First-principles data

| Formula | Space group | System | Functional | Remark | Result | experiment |
|---|---|---|---|---|---|---|
| ordered Zr₀.₅Ti₀.₅Si | Pmn2₁, orthorhombic | - | r²SCAN | - | DOS within ~0.4 eV of E_F 0.323 states/eV per atom | - |
| Cu2Co2N | P4/mmm | - | rSCAN | doubtful: it includes the strain energy of another functional's geometry | formation energy per atom 0.29 eV per atom | - |
| Sn₂CSi | P-4m2, tetragonal | - | r2SCAN+D3(BJ) | - | calculated electronic band gap 0.00 eV | - |
| ordered Hf₀.₅Zr₀.₅Ta₀.₅Nb₀.₅Se₄ | Pm, monoclinic | 2:2 superlattice | r2SCAN+D3(BJ) | - | volume 23.4 Å³/atom | - |
| BiSbSeTe₂ | - | isolated sheet, double layer, interlayer rotation 180°, Te at the Sb top site | r2SCAN+rVV10 | - | calculated electronic band gap 0.66 eV | - |
| BP | - | sheet, two layers, parallel, B over a hollow | LDA | doubtful | conduction band minimum below the vacuum level 4.58 eV | - |
| ordered InP₀.₅As₀.₅ | P-4m2, tetragonal | - | PBEsol+D3(BJ) | doubtful: the gap is so narrow that the bands may be inverted | hole conductivity effective mass (directional harmonic mean) 0.050 m₀ | - |
| scandium orthoaluminate | Pm-3m, cubic | - | PBEsol | - | hole conductivity effective mass (directional harmonic mean) 0.629 m₀; G_H 139.1 GPa; Young's modulus E in the Hill approximation 343.9 GPa; single-crystal elastic constant C11 422.2 GPa; single-crystal elastic constant C12 114.2 GPa; single-crystal elastic constant C44 130.1 GPa | ScAlO3 (perovskite, Pnma): shear modulus 140 GPa (isotropic aggregate) |
| SnTiSe₄ (tin titanium selenide) | I-4, tetragonal | - | PBE | - | calculated electronic band gap 0.53 eV | - |
| ordered MoTe₀.₅S₀.₅Se | R3m, rhombohedral | 1:1 superlattice | PET-OMAD-S+D3(BJ) (machine-learned potential) | - | B_0 71 GPa | - |
| InAl₂As₂Bi | P3m1, trigonal | - | r²SCAN | - | formation energy per atom -0.28 eV per atom | - |
| LaPt₂GeSi | P4/nmm, tetragonal | - | PBE | - | formation energy per atom -1.04 eV per atom | - |